DFT results

DD-PBE0 + transition-state theory with r2SCAN prefactors run on interstitial H in amorphous Ga-Zn oxide (Ga:Zn = 1:2), mean over sites (remark: a learned potential made the glass; not checked against measurements; in r2SCAN it would probably ionise first at some sites) finished: order of magnitude (log10) of the per-second rate of the lowest-barrier H hop among the metals at 100 °C, charge state -1 = 2.1, order of magnitude (log10) of the per-second rate of the lowest-barrier H hop among the metals at 250 °C, charge state -1 = 5.3, order of magnitude (log10) of the per-second rate of the lowest-barrier H hop among the metals at 400 °C, charge state -1 = 7.1
DD-RSH-CAM run on Si2ON2 (Cmc2_1), P_N finished: spectral width of the emission at T = 300 K (e⁻ capture, initial q = +1) = 0.73 eV
ωB97M-V//r2SCAN+rVV10 run on Si0.5Ge0.5(100)-(2×1), with one H on each dimer atom, butanethiol adsorbed, 1.22 nm² cell (remark: not checked against measurements; one random arrangement of the alloy) finished: E_ads of the molecule (negative = bound) = -0.49 eV
ωB97M-V/C-PCM//B3LYP-D4 with no outer waters run on formation of [Co(C3H3N2)(H2O)5]²⁺ from [Co(H2O)6]³⁺ and C3H3N2⁻ in aqueous solution with release of H2O, ligand, in any protonation state: imidazole (remark: the same calculation in ωB97M-V/SMD missed its lab check; a ligand is largely a radical, so the oxidation state is only formal) finished: binding constant expressed as log10 K at 25 °C = 50.0
r2SCAN on r2SCAN+rVV10 geometries run on surface-hydroxylated m-ZrO2(-111) (4.5 OH_br/nm²), surface Zr atom (bonded to 6 O, and to F of the adsorbate; 1.7 Å below the adsorbate-free surface's top heavy atom) beside reacted HF (split into F (on Zr) and H (on O)), adsorbate coverage of 0.75 per nm² (remark: other products may be lower) finished: initial-state Bader charge of Zr (no core hole) = 2.68 e, net Bader charge of the core-ionized zirconium atom, core-hole charge included = 2.74 e
PBEsol ΔSCF on r2SCAN geometries run on h-BN (P63/mmc), vacancy of B, at the measured lattice, charge -3, atom: B with 4 N at 1.50 to 1.66 Å, 2.9 Å from the defect (remark: such values missed their lab check, which had only other elements) finished: ΔBE(B 1s) vs. defect-free bulk = -2.46 eV
r2SCAN+rVV10 run on α-cristobalite SiO2(101) with 4.9 single silanols per nm², C atom (in C4H13N2Zr; bonded to 3 H and N; C-N 1.45 Å; one of 3 alike) of the adsorbed product of the step O-Zr(NMe2)3* → O-ZrH(NMe2)2* + MeN=CH2 (earlier: Zr(NMe2)4 binds at O-H and loses NMe2 as HNMe2), coverage 0.61 per nm² (remark: the product may have lower forms) finished: minimum bond distance r_min(C–H) = 1.09 Å, C-H bond length (max) = 1.10 Å, z coordinate relative to the highest non-hydrogen atom of the slab without adsorbate = 4.0 Å
r²SCAN run on O vacancy with 2 added F atoms near the amorphous Al2O3/amorphous InGaZn4O7 interface, within non-crystalline InGaZn4O7, 6.4 Å from interface no. 1 (remark: one site in one model; a lower structure may be missing; not checked against measurements) finished: E_bind(2 F) referenced to free atoms, positive for binding, at EF = EV of a-InGaZn4O7 = 7.18 eV, total detachment energy of 2 F to free atoms, Fermi level at midgap of amorphous InGaZn4O7 = 8.50 eV
r2SCAN on r2SCAN+rVV10 geometries run on clean TiN(100) surface, Cl atom (bonded to Ti of the surface; one of 2 alike) of the adsorbed product of the step HfCl3* → HfCl2* + Cl* (earlier: HfCl4 dissociates at its bond to Cl), adsorbate coverage of 0.86 per nm² (remark: the product may have lower forms) finished: initial-state Bader charge of Cl (no core hole) = -0.67 e, net Bader charge of the core-ionized chlorine atom, core-hole charge included = -0.01 e, increase in the adsorbate's Bader electron population with the core hole (an overestimate of the charge transfer) = 0.50
CCSD(T)//ωB97X-D3(BJ) run on the gas-phase dissociative ionization e⁻ + CF3CF2CH3 → CH3CFCF3 + F⁺ + 2 e⁻, parent molecule: 1,1,1,2,2-pentafluoropropane finished: thermodynamic threshold (T = 0 K) = 22.43 eV
ωB97M-V/SMD//B3LYP-D4 run on first transition state in the aqueous cleavage of the Si-C bond of SiF3-CH2SiH3 (a cluster model of SiC or SiCO) by water, 3 further explicit waters, in pure water, associative path; at this point: Si-O forms finished: Si-C WBO (bond to leaving group) = 0.81, net atomic charge of the silicon centre from intrinsic atomic orbitals = 1.96 e, intrinsic atomic orbital (IAO) charge of the departing carbon = -1.14 e, Wiberg index of the developing Si···O bond = 0.22
HSE06 run on O-deficient, Yb-doped monoclinic ZrO2 (P21/c), 6.25% of cation sites holding Yb and 1.56% of O sites empty for charge neutrality, 0 GPa, Zr30Yb2O63 quasirandom supercell, single configuration finished: ⟨ε^S⟩, static relative permittivity = 19.0, lowest eigenvalue of the clamped static dielectric tensor = 16.2, median principal value of the static relative permittivity tensor, constant strain = 19.7, maximum principal value of the clamped static dielectric tensor (constant strain) = 21.1
r2SCAN+rVV10 run on lone manganese atom on a free-standing one-layer h-BN membrane with a 21.8° pentagon/heptagon tilt grain boundary of the B-B bonded type, binding site reached from above the sheet (remark: this method missed its lab check) finished: height above the mid-plane of the sheet = 2.25 Å
RPBE on rescaled r2SCAN geometries run on TiSi (Pnma) finished: bulk electronic density of states at EF = 0.273 states/(eV atom)
ωB97M-V//ωB97X-D3(BJ) run on dissociative (e,2e) reaction of gas-phase Ir(O)H2 leading to neutral IrH2 and the O⁺ ion (remark: not checked against measurements) finished: thermodynamic threshold (T = 0 K) = 18.20 eV
transition-state theory on rev-vdW-DF2//r2SCAN+rVV10 (no better than guessing on published processes) run on bare copper(111) versus amorphous HfO2, OH coverage 6.7 nm⁻², initial uptake of bis(cyclopentadienyl)dimethylhafnium after the inhibitor bis(dimethylamino)dimethylsilane (100 Pa; a layer with a one-molecule gap in each cell wherever it stays), precursor pressure of 10 Pa (remark: this method missed its lab check on sticking probabilities; first steps on ideal surfaces, not a film's selectivity; one patch of a glass that a learned potential made; the limits are for a further step that takes 1 s or no time; this approach missed its lab check on selectivity; uptake on Cu(111) may be too high; uptake on HfO2 is rough) finished: lower bound on the uptake rate on Cu(111) relative to that on HfO2 at 150 °C, as log10 = -4.4, lower bound on the uptake rate on Cu(111) relative to that on HfO2 at 250 °C, as log10 = -3.6, lower bound on the uptake rate on Cu(111) relative to that on HfO2 at 350 °C, as log10 = -2.8, upper bound for the uptake rate on Cu(111) relative to that on HfO2, as log10, at 150 °C = 1.2, upper bound for the uptake rate on Cu(111) relative to that on HfO2, as log10, at 250 °C = 1.2, upper bound for the uptake rate on Cu(111) relative to that on HfO2, as log10, at 350 °C = 1.2